DFT results

## LiBaYICl₅ (P1), on the lattice of LiBaBiICl5
PBEsol results
remark: doubtful
hole conductivity effective mass (directional harmonic mean): 3.806 m_e

## Al₇P₅As₂ (I-4m2)
r2SCAN results
hole conductivity effective mass (directional harmonic mean): 0.373 m_e

## C₄Cl₃CoO₄Ge (R3)
optB88-vdW results
remark: doubtful
hole conductivity effective mass (directional harmonic mean): 7.188 m_e

## wurtzite CdSe (P6₃mc), -1.2% uniaxial strain along [1-100]
PBEsol results
hole conductivity effective mass (directional harmonic mean): 0.169 m_e
energy difference ΔE with respect to the unstrained lattice: 0.533 meV atom⁻¹
uniaxial stress (+ tensile, − compressive): -0.499 GPa
experimental value: unstrained CdSe (wurtzite, P63mc): hole mass = 0.63 m_e (density-of-states, valence band v1)

## BaSiCl₆ (Fm-3m)
r2SCAN results
remark: doubtful
hole conductivity effective mass (directional harmonic mean): 3.027 m_e

## lanthanum molybdenum oxide (La₂MoO₆) (Ccce)
r2SCAN results
remark: doubtful
hole conductivity effective mass (directional harmonic mean): 2.052 m_e

## C₂ZnN₂ (I-42d)
r2SCAN+D3(BJ) results
remark: doubtful
hole conductivity effective mass (directional harmonic mean): 6.017 m_e

## C₈H₄P₂ (P2₁/c)
LDA results
hole conductivity effective mass (directional harmonic mean): 1.672 m_e

## Zn₆SSe₂Te₃ (Pmm2)
LDA results
hole conductivity effective mass (directional harmonic mean): 0.205 m_e

## aluminum selenide (Al₂Se₅) (C2/m), at 1.5 GPa
rev-vdW-DF2 results
hole conductivity effective mass (directional harmonic mean): 0.750 m_e

## CBr₄ (Fdd2)
GLLB-SC results
hole conductivity effective mass (directional harmonic mean): 2.886 m_e

## Li3Sc3Pd2PtSi3 (Imm2)
r2SCAN results
remark: doubtful
hole conductivity effective mass (directional harmonic mean): 0.333 m_e